HSE06 hybrid DFT predicts that cubic NaPbIrH<sub>6</sub> in F-43m, no. 216 (remark: doubtful) has a reciprocal of the direction-averaged inverse hole effective mass of 1.039 m₀.
vdW-DF2 gives a neutral Pd vacancy in cubic V<sub>6</sub>PdAl in Pm-3, no. 200 (32-atom cell, from the pure elements) (remark: doubtful: it includes the strain energy of another functional's geometry) an E<sub>form</sub> of 2.26 eV.
HSE06 hybrid DFT predicts that a neutral Sb vacancy (site 1 of 3) in tetragonal MgLa<sub>2</sub>Ni<sub>3</sub>Sb<sub>4</sub> in P-4m2, no. 115 (30-atom cell, from the pure elements) (remark: doubtful: it includes the strain energy of another functional's geometry) has an E<sub>form</sub> of 1.29 eV.
r2SCAN+rVV10 predicts that TiVCl6 in C2/m has an a of 6.119 Å, a unit-cell parameter b of 10.60 Å and a lattice parameter c of 5.880 Å.
DFT (PBEsol) predicts that a Ta-on-Ti substitution (14-fold site) in tetragonal TiW in I4/mmm, no. 139 (1 in 16) has a density of states N(E) averaged over approximately E<sub>F</sub> ± 0.4 eV of 1.294 states/eV per atom.
DFT (PBEsol) predicts that rhombohedral YNiAl<sub>4</sub>Ge<sub>2</sub> in R-3m, no. 166 has a formation energy of -0.52 eV atom⁻¹.
HSE06 hybrid DFT predicts that a neutral S vacancy (next to 3 Cr and 1 Cu) in rhombohedral Cu<sub>2</sub>Cr<sub>3</sub>AsS<sub>8</sub> in R-3m, no. 166 (28-atom cell) has a total spin magnetic moment of the cell of 16.24 μB and a largest single-site spin moment (m<sub>max</sub>) of 2.852 μB.
r2SCAN+rVV10 predicts that a neutral Nb-on-Mo antisite defect in cubic Nb<sub>2</sub>VMo in Fm-3m, no. 225 (32-atom cell) has a density of states N(E) averaged over approximately E<sub>F</sub> ± 0.4 eV of 1.234 states/eV per atom.
DFT (PBEsol) gives the (11-20) surface of rhombohedral NaDySe<sub>2</sub> in R-3m, no. 166 (4.1 Å film) a mean nearest-neighbour (NN) spacing of 2.727 Å, a height difference between the highest and lowest nuclei in the film of 2.297 Å and a shortest interatomic distance d<sub>min</sub> of 2.679 Å.
DFT-LDA predicts that monoclinic VO<sub>2</sub> (vanadium dioxide) in C2/m, no. 12 has a theoretical band-gap energy of 0.00 eV. Experiment gives VO2 (phase not stated) a band gap of 0.6 eV (approximate value).
r2SCAN+D3(BJ)-ATM predicts that a neutral Cd vacancy (site 3 of 7) in rhombohedral Cd<sub>7</sub>S<sub>2</sub>Te<sub>5</sub> in R3m, no. 160 (42-atom cell, from the pure elements) (remark: doubtful: it includes the strain energy of another functional's geometry) has an E<sub>form</sub> of 2.81 eV.
DFT (PBEsol) predicts that a neutral O vacancy in cubic YCu<sub>7</sub>O<sub>12</sub> in Im-3, no. 204 (40-atom cell, from the pure elements) has an E<sub>form</sub> of 1.12 eV.
PET-OMAD-S+D3(BJ) (machine-learned potential) gives a neutral S-on-Te antisite defect (site 2 of 3) in monoclinic Ga<sub>8</sub>Te<sub>3</sub>Se<sub>4</sub>S in Pm, no. 6 (32-atom cell, from the pure elements) an E<sub>form</sub> of -0.88 eV.
HSE06 hybrid DFT gives BaSr2La4O9 in R3 a mean atomic volume of 18.8 Å^3/atom.
r2SCAN+rVV10 gives a Sc-on-Ni substitution in B2 nickel monoaluminide in Pm-3m, no. 221 (1 in 16) a density of states N(E) averaged over approximately E<sub>F</sub> ± 0.4 eV of 0.476 states/eV per atom.
r2SCAN meta-GGA predicts that the (001) surface of orthorhombic MgPd<sub>2</sub>As in Pnma, no. 62 (8.4 Å film) has a density of states N(E) averaged over approximately E<sub>F</sub> ± 0.2 eV of 0.459 states/eV per atom.
r2SCAN meta-GGA gives tetragonal Pt<sub>2</sub>Ag<sub>3</sub> in P4<sub>2</sub>/m, no. 84 an a of 6.369 Å, a lattice parameter c of 4.034 Å, a theoretical density of 14.48 g/cm^3, a mean nearest-neighbour (NN) spacing of 2.778 Å and a shortest interatomic distance d<sub>min</sub> of 2.709 Å.
HSE06 hybrid DFT predicts that the (100) surface of tetragonal CdHg<sub>4</sub>S<sub>2</sub>Se<sub>3</sub> in I-4m2, no. 119 (6.4 Å film) has an IP of 5.80 eV.
r2SCAN+SOC predicts that the (010) surface of Rh5Sn in Cmmm (17.4 Å film) has a density of states N(E) averaged over approximately E<sub>F</sub> ± 0.2 eV of 1.182 states/eV per atom.
HSE06 hybrid DFT gives trigonal FrAsTeO<sub>6</sub> in P312, no. 149 a theoretical max. energy gap near E<sub>F</sub> of 4.712 eV and a theoretical ε(lowest unoccupied) − ε(highest occupied) of 4.712 eV.
HSE06 hybrid DFT predicts that a neutral Se vacancy in cubic Sc<sub>4</sub>SeS<sub>3</sub> in Pm-3m, no. 221 (32-atom cell) has a density of states N(E) averaged over approximately E<sub>F</sub> ± 0.4 eV of 0.454 states/eV per atom.
HSE06 hybrid DFT gives Hf substituting for Ta (site 2 of 2) in Ta4TiC5 in R-3m (1 in 16) a substitution energy E<sub>sub</sub> of -0.76 eV.
PBEsol+DMFT gives tetragonal Mn<sub>4</sub>AlZn<sub>3</sub> in I4/mmm, no. 139 a maximum long-time d-shell magnetic moment in the paramagnetic phase of 3.034 μB and a highest instantaneous on-site magnetic moment of the d electrons of 3.283 μB.
r2SCAN meta-GGA predicts that a Fe-on-Zn substitution (next to 3 Se and 1 Te) in orthorhombic Zn<sub>3</sub>Se<sub>2</sub>Te in C222, no. 21 (1 in 12) has a substitution energy E<sub>sub</sub> of 1.21 eV.
WC predicts that orthorhombic Al<sub>3</sub>BP<sub>2</sub>As<sub>2</sub> in Pmm2, no. 25 has a theoretical max. energy gap near E<sub>F</sub> of 0.681 eV and a theoretical ε(lowest unoccupied) − ε(highest occupied) of 0.681 eV.
HSE06 hybrid DFT predicts that the (100) surface of tetragonal BaPt<sub>4</sub>Si<sub>4</sub> in I4/m, no. 87 (8.4 Å film) has a theoretical band-gap energy of 0.00 eV.
r2SCAN meta-GGA gives rhombohedral Mo<sub>3</sub>WCr<sub>9</sub> in R3m, no. 160 a theoretical density of 9.334 g/cm^3, a mean nearest-neighbour (NN) spacing of 2.447 Å, an a of 4.719 Å, a lattice parameter c of 26.00 Å, a mean bond length at the W site for 15-fold coordination of 2.805 Å and a mean bond length at the Mo site for 15-fold coordination of 2.806 Å.
HSE06 hybrid DFT predicts that monoclinic La<sub>3</sub>YRu<sub>4</sub>Pb<sub>4</sub>Si<sub>4</sub> in Cm, no. 8 has a mean atomic volume of 21.8 Å^3/atom.
r2SCAN+SOC predicts that the (001) surface of tetragonal TaNb<sub>2</sub> in I4/mmm, no. 139 (9.8 Å film) has an E<sub>vac</sub> − E<sub>F</sub> of 3.61 eV.
r2SCAN meta-GGA gives La3CrAl3Ge2 in P-62m a density of states N(E) averaged over approximately E<sub>F</sub> ± 0.2 eV of 0.339 states/eV per atom, a DOS spin polarization near E<sub>F</sub> of -16.59 % and a largest single-site spin moment (m<sub>max</sub>) of 3.389 μB.
HSE06 hybrid DFT gives a slab model of the (110) surface of TiRh<sub>8</sub> (about 11 Å thick ({100} on the underlying cubic axes), with Pd for the outermost Rh) an E<sub>vac</sub> − E<sub>F</sub> of 4.64 eV.
TASK predicts that a neutral Zn vacancy (4-fold site) in orthorhombic MgZn<sub>3</sub>Si<sub>2</sub>O<sub>8</sub> in Imm2, no. 44 (28-atom cell) has a total spin magnetic moment of the cell of 2 μB and a largest single-site spin moment (m<sub>max</sub>) of 0.333 μB.